Computed values

| Compound | Symmetry | Case | Theory | Remark | Result |
|---|---|---|---|---|---|
| KLiZnS2 | I-4m2 | - | DFT (r2SCAN) | - | lattice constant a 3.937 Å; lattice constant c 13.21 Å; density 2.847 g/cm³; mean distance to the nearest neighbour 2.587 Å |
| Bi2O2Se | I4/mmm | +1% biaxial strain in the (100) plane | EV93 | - | calculated smallest direct gap 1.599 eV |
| Y2Ni2Te | P-6m2 | +2% biaxial strain in the (0001) plane, other dimensions held | DFT (PBEsol) | without LO-TO splitting | highest zone-center phonon frequency 229 cm⁻¹ |
| tetragonal intermetallic LaGaAl3 | I4mm | - | PBEsol+D3(BJ) | - | density of states within about 0.2 eV of the Fermi level 0.451 states/eV per atom |
| YCoSn2 | Cmcm | - | DFT (r2SCAN) | - | formation energy -0.4 eV per atom |
| Rb2HgSnTe4 | I-42m | - | vdW-DF2 | - | calculated band gap 0.0 eV |
| orthorhombic ZnAlNO | Pca2_1 | - | SevenNet-l3i5 (machine-learned potential) | - | shear modulus (Hill average) 72.68 GPa; Young's modulus (Hill average) 189.0 GPa; Poisson's ratio (Hill average) 0.300; longitudinal speed of sound in a polycrystal 7.570 km/s; transverse speed of sound in a polycrystal 4.043 km/s; elastic Debye temperature 597.0 K |
| SnTiGe2Te2 | P4mm | - | DFT (PBEsol) | - | elastic constant C33 106.0 GPa; elastic constant C44 22.75 GPa; Poisson's ratio (Hill average) 0.318; longitudinal speed of sound in a polycrystal 3.980 km/s; transverse speed of sound in a polycrystal 2.057 km/s; elastic Debye temperature 245.1 K |
| orthorhombic intermetallic Ti2MoSn | Cmcm | - | DFT (PBEsol) | without LO-TO splitting | highest zone-center phonon frequency 311 cm⁻¹ |
| In2Ga2As3Sb | Amm2 | - | PET-MAD-S 1.6 (machine-learned potential) | - | shear modulus (Hill average) 29.51 GPa; Young's modulus (Hill average) 75.00 GPa; Poisson's ratio (Hill average) 0.271; Vickers hardness (empirical estimate) 4.456 GPa; longitudinal speed of sound in a polycrystal 4.136 km/s; transverse speed of sound in a polycrystal 2.320 km/s |
| cubic SiGe3C4 | P-43m | - | B3LYP | doubtful: it includes the strain energy of another functional's geometry | energy of mixing from SiC and GeC in the F-43m structure 6.587 meV/atom |
| tetragonal intermetallic Ta3PdZn2 | P4/mmm | - | r²SCAN-L | - | volume 16 Å³ per atom |